Calculated properties

amorphous indium gallium zinc oxide with an atomic ratio of In:Ga:Zn = 1:3:2, Ga atom (neighbours O at 1.88, 1.90, 1.98, 1.99 and 2.08 Å; nearest metal Ga at 2.95 Å; 2.54 Å from the defect) at interstitial H (charge +1; as a hydroxyl; nearest metals Ga at 2.5 Å, Ga at 2.5 Å, Ga at 3.3 Å, Zn at 3.4 Å and Ga at 3.5 Å)
functional: LAK ΔSCF on r2SCAN geometries
remark: not checked against measurements; a learned potential made the glass; without the cell's charged background, about 0.2 eV higher per unit of positive charge
ΔEB(Ga 2p) with respect to the pristine-film Ga average: 0.81 eV